DFT results

With LAK + Boltzmann transport with a constant mean free path, we obtain for aurostibite (gold diantimonide) (r2SCAN-optimized geometry) (remark: not checked against measurements) a transverse orbital magnetoresistance ratio averaged over three axes for field times mean free path of 100 T nm of 1.7 %, a transverse orbital magnetoresistance ratio averaged over three axes for field times mean free path of 1000 T nm of 40 %, an orbital LMR at B × MFP = 100 T nm (mean of three axes) of 0.97 % and an orbital LMR at B × MFP = 1000 T nm (mean of three axes) of 22 %.

Calculations on the aqueous cleavage of the Si-O bond of Si(CH3)2-O in the ring Si(CH3)2O(SiH2O)2 (a cluster model of a low-k organosilicate) by water (direct reaction in pure water with 3 more waters included explicitly, no intermediate adduct) with ωB97M-V/SMD//B3LYP-D4 (remark: this method missed its lab check) yield a Gibbs free energy of the reactant complex relative to the separated reactants at 25 °C of 25.4 kJ mol⁻¹, a ΔG‡ relative to separated reactants (Si-O forming, Si-O breaking, 4 H transfers, 25 °C) of 131.5 kJ mol⁻¹ and a relative free energy of the product complex (PC) at 25 °C, with the sum of the isolated reactants set to zero of 12.2 kJ mol⁻¹.

With optB88-vdW//rev-vdW-DF2, we obtain for the reaction BH3* → BH2* + H* on Ru(0001) precovered with 2.5 acac per nm² (1.59 nm² cell, acac: acetylacetonate) (remark: not checked against measurements) a surface reaction energy ΔE, each adsorbate in its own cell of 0.26 eV.

Calculations on the cleavage of the Ga–O bond in the Ga(OH)₂(H₂O)–OSn(OH)₃ cluster (a model of In, Ga, Zn or Sn oxide, e.g. IGZO or ITO) by aqueous HCl (extra explicit H2O: 3, etchant: 1 mol/L, preassociated, pathway: metal binds incoming ligand first) with ωB97M-V/C-PCM//B3LYP-D4 (remark: this method missed its lab check; the change with temperature is unreliable; the vibrations don't confirm a saddle; the metal has fewer neighbors than in many solids, so may react far more easily than its film; the metal may hold too few waters; ωB97M-V's barriers on metals are below measured ones; forms with a further bridge, which can be much lower, were left out) yield a base-10 logarithm of the per-bond Eyring rate in s⁻¹ at 80 °C and a pre-associated etchant concentration of 1 mol L⁻¹ of 9.9.

Calculations on the gas-phase dissociative electron attachment e⁻ + IrCp(C2H4)(CO) → IrCp(CO)⁻ + C2H4 with r2SCAN-D4//ωB97X-D3(BJ) (remark: not checked against measurements) yield a thermochemical threshold at 0 K of 1.02 eV.

With HSE06 ΔSCF on r2SCAN+rVV10 geometries, we obtain for an O atom (in C10H14IrO4; bonded to C and Ir; one of 4 alike) of the adsorbed product of the step Si-H* + Ir(acac)3 → Si-Ir(acac)2* + Hacac on Si(100)-(2×1), with one H on each dimer atom (coverage 0.85 per nm²) (remark: not checked against measurements; the product may have lower forms; less sure, as electrons probably drifted into a level that the hole pulls down) a core-level O 1s binding-energy shift (relative to O bonded to C and Ir in gaseous Ir(acac)3) of -0.09 eV.

With HSE06 ΔSCF, we obtain for an N atom (bonded to 4 Si at 1.76 to 1.98 Å; 1.9 Å from the defect's centre; 3.5 Å into the amorphous Si3N4 from the interface) at a Si dangling bond (backed by two N and one O) (charge +1; 1.9 Å into the amorphous Si3N4 from the interface) in a stack of SiO₂ over Si₃N₄ (remark: atoms' shifts narrowly missed their lab check; one small model of the interface) a N 1s BE shift (reference: mean peak position inside the amorphous Si₃N₄, defect absent) of 2.16 eV.

With scalar-relativistic r2SCAN, we obtain for an isolated pair of neutral B and P atoms (lowest electronic state found) a highest occupied molecular orbital energy at a separation of 0.07 Å of -1.96 eV, a highest occupied molecular orbital energy at a separation of 0.1 Å of -2.48 eV, a highest occupied molecular orbital energy at a separation of 0.125 Å of -2.52 eV, a highest occupied molecular orbital energy at a separation of 0.15 Å of -1.97 eV, a highest occupied molecular orbital energy at a separation of 0.2 Å of -6.87 eV and a highest occupied molecular orbital energy at a separation of 0.25 Å of -9.52 eV.